Simulation summary

r²SCAN+rVV10 gives dicobalt hexacarbonyl tert-butylacetylene adsorbed on bare Rh(111) (adsorbed without dissociation, 1.01/nm²) (remark: this method missed its lab check; at best metastable, as a reacted form is lower in r2SCAN+rVV10) an E$_{ads}$ (negative for stable adsorption) of -5.02 eV.

r²SCAN ΔSCF predicts that an O atom (neighbours Ga at 1.88 Å (which has 5 O), In at 2.15 Å (5 O), In at 2.16 Å (5 O), In at 2.33 Å (7 O)) in indium gallium oxide (amorphous, 1 In per 1 Ga) (defect-free, melt-quenched sample 1) (remark: not checked against measurements; a learned potential made the glass) has an O 1s binding energy relative to the average for oxygen in the defect-free film of -0.11 eV.

binary-encounter-Bethe (BEB) theory on Hartree-Fock orbitals with an ωB97M-V threshold predicts that gaseous RuCpEt (name: (cyclopentadienyl)(ethyl)ruthenium) (remark: not checked against measurements; Hartree-Fock's electronic state may differ from DFT's) has a Maxwell-averaged electron ionisation rate coefficient ⟨σv⟩ at T$_{e}$ = 2 eV of 1.4e-15 m³/s, a Maxwell-averaged electron ionisation rate coefficient ⟨σv⟩ at T$_{e}$ = 3 eV of 7.9e-15 m³/s, a Maxwell-averaged electron ionisation rate coefficient ⟨σv⟩ at T$_{e}$ = 5 eV of 3.9e-14 m³/s and a Maxwell-averaged electron ionisation rate coefficient ⟨σv⟩ at T$_{e}$ = 10 eV of 1.7e-13 m³/s.

rev-vdW-DF2 predicts that Ir(acac)(CO) adsorbed on Ir(111) (acac: acetylacetonate) has an adsorbate net charge from Bader charge analysis of 0.00 e, a ΔΦ upon adsorption (1 adsorbate per 1.61 nm²) of -0.77 eV and a highest harmonic wavenumber of the adsorbate of 3117 1/cm.

DD-PBE0 on HSE06 geometries gives a defect pair of an O vacancy defect and an O vacancy defect in alpha-quartz GeO$_{2}$ (charge +1, spin 1/2, about C1 symmetry, nucleus: Ge with 3 O at 1.76 to 1.77 Å and 1 Ge at 2.56 Å, 2.56 Å from the atom with the most spin) (remark: this charge is never the stable one) an e²qQ/h of ⁷³Ge of 25.8 MHz and a net spin within the atom's Voronoi cell of 0.183 electrons.

r²SCAN gives a substitutional Mn impurity in diamond cubic Si (#227) (total magnetization (μB): 2 for q = +1, 3 for q = 0) (remark: may be a broken-symmetry spin state; such energies were too low in their lab check) an E$_{em}$ for electron capture at q = +1 (vertical, if radiative) of 0.59 eV, an E$_{abs}$ for electron photoemission to the conduction band from q = 0 (vertical) of 0.72 eV, a vertical emission energy for radiative hole capture at charge state 0 of 0.06 eV and a vertical optical ionization energy, hole to the valence band, initial charge state +1 of 0.18 eV.

optB88-vdW//r²SCAN+rVV10 gives MoO2Cl2 adsorbed on a full inhibitor layer of phenol (bound by phenol + OH* → C6H5O* + H2O; 3.6 per nm²), less one molecule per cell, on amorphous Al$_{2}$O$_{3}$ with 7.2 OH/nm² (1.11 nm² surface unit cell) (remark: not checked against measurements; one patch of a glass that a learned potential made; the slab has a lower form) an adsorption energy for molecular (undissociated) adsorption, negative if favourable of -1.25 eV.

HSE06 ΔSCF on r²SCAN+rVV10 geometries predicts that a C atom (bonded to 3 H and N; one of 8 alike) of intact adsorbed Ti(NMe2)4 on amorphous InGaZnO$_{4}$ with 6.9 OH groups/nm² (coverage 0.86 × 10¹⁴ cm⁻²) (remark: not checked against measurements; one small patch, and a learned potential made the glass; the surface is metastable, as it has a lower form) has a C 1s BE shift (ref. C bonded to 3 H and N in TDMAT gas) of -0.32 eV.

LC-ωPBE-D3(BJ)/SMD//B3LYP-D4 gives Ge–Si bond cleavage in GeF$_{3}$-SiH$_{3}$ (a cluster model of SiGe) by OH⁻ in aqueous solution (3 additional explicit water molecules, 1 M etchant, associative mechanism) (remark: this method missed its lab check; the change with temperature is unreliable; ωB97M-V's barriers for Ge and SiGe are far above those from measured etch rates) a log10(k$_{Eyring}$/s⁻¹) per bond at 80 °C with 1 mol/L etchant of -11.0.

ωB97M-V without VV10//ωB97X-D3(BJ) gives gaseous AsCl2(OEt) (name: dichloro(ethoxy)arsine) (remark: not checked against measurements) an average static electronic dipole polarizability of 13.2 Å3.

scalar-relativistic r²SCAN gives a free pair of neutral zinc and krypton atoms (for the lowest-energy unrestricted determinant found) an expectation value of S² at a separation of 1.2 Å of 0.00, an expectation value of S² at a separation of 1.3 Å of 0.00, an expectation value of S² at a separation of 1.4 Å of 0.00, an expectation value of S² at a separation of 1.5 Å of 0.00, an expectation value of S² at a separation of 1.6 Å of 0.00 and an expectation value of S² at a separation of 1.8 Å of 0.00.

r²SCAN+rVV10 gives a 3-layer stack of BN in Ab Bc Ab stacking (anion positions in capital letters, lowest atomic plane first) (remark: not checked against measurements) an interlayer binding energy E$_{b}$ per interface of 20.75 meV/Å².

HSE06 predicts that Rh in an interstitial position in β-Si$_{3}$N$_{4}$ (total magnetization (μB): 1 for q = 0, 0 for q = -1) (remark: such values missed their lab check) has an emission linewidth at 0 K for electron capture by the 0 charge state of 0.46 eV.

scalar-relativistic r²SCAN gives a free pair of neutral cesium and lanthanum atoms (for the lowest-energy unrestricted determinant found) a number of unpaired electrons (n$_{α}$ − n$_{β}$) at r = 1.1 Å of 2, a number of unpaired electrons (n$_{α}$ − n$_{β}$) at r = 1.2 Å of 2, a number of unpaired electrons (n$_{α}$ − n$_{β}$) at r = 1.3 Å of 4, a number of unpaired electrons (n$_{α}$ − n$_{β}$) at r = 1.4 Å of 4, a number of unpaired electrons (n$_{α}$ − n$_{β}$) at r = 1.5 Å of 6 and a number of unpaired electrons (n$_{α}$ − n$_{β}$) at r = 2.8 Å of 4.

ωB97X-D3(BJ) gives the transition state for the gas-phase silylation reaction Zn(C$_{2}$H$_{5}$)$_{2}$ + SiH$_{4}$ → Zn(C$_{2}$H$_{5}$)(SiH$_{3}$) + C$_{2}$H$_{6}$ (singlet-state reaction) a distance between the H and C atoms of the bond being made of 1.59 Å and a Mayer bond order of the developing hydrogen–carbon bond of 0.24.

PBE0-D3(BJ)//ωB97X-D3(BJ) gives gaseous Si(NEt2)(OMe)2 (name: (diethylamido)dimethoxosilicon) (remark: not checked against measurements) a vertical IE of 7.03 eV, an adiabatic ionization energy (AIE) of 5.58 eV, a vertical electron affinity of 0.28 eV, an adiabatic EA of 1.20 eV and an anion vertical detachment energy of 1.99 eV.

r²SCAN ΔSCF on r²SCAN+rVV10 geometries gives a surface O atom (bonded to 2 Ru, and to Si of the adsorbate; 0.6 Å above the adsorbate-free surface's top heavy atom) beside reacted SiH2Cl2 (split into ClHSi (on O and Ru), H (on Ru) and Cl (on Ru)) on Ru(0001)-(2×2) with 0.25 ML of O in hcp sites (coverage 0.99 × 10¹⁴ cm⁻²) (remark: its lab check passed, but had no case like this; other products may be lower) an O 1s binding energy (referenced to the Fermi level, calibrated to one measured line) of 530.01 eV.

transition-state theory on rev-vdW-DF2//r²SCAN+rVV10 gives the reaction Ru(EtCp)2 → C14H17Ru* + H* (by C-H scission; Ru(EtCp)2 = bis(ethylcyclopentadienyl)ruthenium) at a full inhibitor layer of trimethoxy(propyl)silane (bound by Si(nPr)(OMe)3 → SiC5H13O2* + CH2O* + ½ H2; 2.0 per nm²), less one molecule per cell, on clean (110) facet of Mo (A = 1.54 nm², P = 10 Pa) (remark: not checked against measurements; with estimated vibrations) a k$_{B}$ T² d ln k/dT for the reaction from the adsorbed state at 250 °C of 0.07 eV, a base-10 logarithm of the unimolecular rate constant from the adsorbed state in s⁻¹ at 250 °C of 12.4, a log10 of the rate constant of the reverse reaction in s⁻¹ at 250 °C of 2.3 and a decadic logarithm of the reaction probability per incident molecule at 250 °C of 0.0.

transition-state theory on rev-vdW-DF2//r²SCAN+rVV10 predicts that the reaction O-H* + Ru(EtCp)2 → O-Ru(EtCp)* + EtCpH (Ru(EtCp)2 = bis(ethylcyclopentadienyl)ruthenium) at a full inhibitor layer of hexamethyldisilazane (bound by SiMe3(NHSiMe3) + H* → SiC3H9* + SiC3H11N; 2.8 per nm²) on amorphous SiO$_{2}$ with 4.1 OH/nm² (A = 1.45 nm², P = 10 Pa) (remark: not checked against measurements; from a constrained structure, not a true saddle; one patch of a glass that a learned potential made; the final products' energy is unknown; the slab has a lower form; with estimated vibrations) has a log10(net TOF / s⁻¹) at 150 °C, without competing reactions of -63.9, a log10(net TOF / s⁻¹) at 250 °C, without competing reactions of -52.3 and a log10(net TOF / s⁻¹) at 350 °C, without competing reactions of -44.4.

PBEsol + defect scattering theory gives an Al vacancy defect in ZrAl$_{3}$ (#139) (Al sublattice 4d, Strukturbericht D0_23) (remark: not checked against measurements) a Tr(Δρ$_{0}$)/(3c) (c → 0) of 15.8 μΩ cm per at.%.

rev-vdW-DF2//r²SCAN+rVV10 gives the reaction Al(hfac)2* + F* + Hhfac(g) → Al(hfac)3* + HF(g) at a top Al atom (originally bonded to 4 F and 2 O) on AlOF (amorphous) (1.39 nm² supercell with the surface rebuilt) (remark: not checked against measurements; a state may be metastable; crowded by its periodic images; one site of one small amorphous model) a reaction energy ΔE for taking up the ligand of 1.06 eV.

PBE0-D3(BJ)//ωB97X-D3(BJ) predicts that gas-phase negative ion formation via e⁻ + AlHF → AlF + H⁻ (remark: not checked against measurements) has a reaction threshold energy from thermochemistry at 0 K of 0.85 eV.

rev-vdW-DF2//r²SCAN+rVV10 gives the reaction HfCp(NMe2)3 → C11H22HfN3* + H* (by C-H scission; HfCp(NMe2)3 = (cyclopentadienyl)tris(dimethylamido)hafnium) at a full inhibitor layer of trimethoxy(phenyl)silane (bound by SiPh(OMe)3 → SiC9H13O3* + ½ H2; 1.3 per nm²), less one molecule per cell, on bare W(110) (1.48 nm² cell) (remark: not checked against measurements; an unconfirmed saddle) a TS energy relative to separated reactants of -1.00 eV, an E$_{a}$ from the adsorbed state of 0.41 eV and a change in transition-state energy due to the inhibitor (inhibited − uninhibited, most favorable site on each) of 1.67 eV.

DD-r²SCAN predicts that interstitial H next to interstitial H in cubic Sc2O3 (Ia-3) (in its lowest form at each charge) (remark: the pair may not be bound; not checked against measurements) has a relaxation volume in charge state +2 with the Fermi level at the valence band maximum of 5.5 Å3, a defect relaxation volume in charge state +2 at E$_{F}$ = E$_{CBM}$ of 8.1 Å3, a lowest (most negative or least positive) strain derivative of the formation energy among defect orientations, (001) biaxial tension, charge state +2, Fermi level at the valence band maximum of -110 meV/%, a largest (most positive) strain derivative of the formation energy among defect orientations, (001) biaxial tension, charge state +2, Fermi level at the valence band maximum of -52 meV/%, a lowest slope of formation energy vs. tensile strain among defect orientations, uniaxial stress along [110], charge +2, Fermi level at the valence band maximum of -61 meV/% and a strain coefficient of the formation energy (tension positive) for uniaxial loading along [110] with free lateral relaxation, most positive over orientations, charge +2, Fermi level at E$_{V}$ of -18 meV/%.

LAK predicts that L12 InPt$_{3}$ (r2SCAN-relaxed structure) has an average Fermi velocity of 5.03 ×10⁵ m/s.

PBE0-D3(BJ)//ωB97X-D3(BJ) predicts that the gas-phase dissociation AlH(OH) → AlH + OH (remark: not checked against measurements) has a BDE(0 K) of 4.03 eV.

harmonic transition-state theory on RPBE//rev-vdW-DF2 gives SiCl$_{4}$* dissociation into SiCl$_{3}$* and Cl* on the Si-terminated C49-TiSi$_{2}$(021) surface (a < c < b) (remark: DFT didn't follow the whole path) a base-10 logarithm of the per-site reverse rate constant in s⁻¹ at 300 °C and unit coverages of -1.5 and a log10 of the reactive sticking coefficient at 300 °C of -14.1.

r²SCAN with half a core hole predicts that an O atom (neighbours In at 2.17 Å (which has 5 O), In at 2.22 Å (5 O), In at 2.28 Å (4 O), In at 2.32 Å (6 O); 3.64 Å from the defect) at an O vacancy (charge 0; the missing O was bonded to 3 In; nearest metals In at 1.5 Å, In at 1.8 Å, In at 3.0 Å, In at 3.6 Å and In at 3.7 Å) in In$_{2}$O$_{3}$ in the amorphous state (broadened by 1 eV, energy scale aligned to the experimental peak of ZnO) (remark: not checked against measurements; a learned potential made the glass) has an O K-edge absorption cross section at the 1st of 2 peaks of 1.25 Mb and an absolute height of the 2nd of 2 peaks in the oxygen K-edge absorption spectrum of 1.04 Mb.

transition-state theory on optB88-vdW//r²SCAN+rVV10 gives the reaction Hf(NMe2)4 → C8H23HfN4* + H* (by C-H scission; Hf(NMe2)4 = tetrakis(dimethylamido)hafnium) at a full inhibitor layer of acetylacetone (enol) (bound by Hacac → C5H7O2* + ½ H2; 2.4 per nm²), less one molecule per cell, on clean (111) facet of Pt (A = 1.67 nm², P = 10 Pa) (remark: not checked against measurements; assumes that the H is carried off; with estimated vibrations) a log10(net TOF / s⁻¹) at 150 °C, without competing reactions of 4.1, a log10(net TOF / s⁻¹) at 250 °C, without competing reactions of 3.2 and a log10(net TOF / s⁻¹) at 350 °C, without competing reactions of 1.8.

a collision-limit estimate on ωB97M-V//PBE0-D3(BJ) gives the gas-phase reaction BH2Br → BH2 + Br (remark: not checked against measurements) a log₁₀ of the upper-bound high-pressure-limit rate coefficient in s⁻¹ at 200 °C of -32.3, a log₁₀ of the upper-bound high-pressure-limit rate coefficient in s⁻¹ at 300 °C of -23.8 and a log₁₀ of the upper-bound high-pressure-limit rate coefficient in s⁻¹ at 400 °C of -17.8.

HSE06 gives P at the O position in MgO (#225) (μ$_{i}$ = μ$_{i}$(pure element) for every species) (remark: an unsure finite-size correction; not checked against measurements) a ΔE$_{f}$(q = +5) with the Fermi energy at the VBM of 0.39 eV.

vdW-DF2 gives phenol adsorbed on bare cubic TaN(100), distorted (adsorbed without dissociation, 0.65/nm²) (remark: the thin slab distorts; the surface is metastable, as it has a lower form) a shortest bond from adsorbate C to surface Ta of 2.35 Å.